triclinic LaSeO<sub>3</sub>F (space group P-1, No. 2), ε = -4.5% along [001], all other strain components zero by GGA-PBEsol → strain energy 17.70 meV per atom, uniaxial stress (tension positive) -5.855 GPa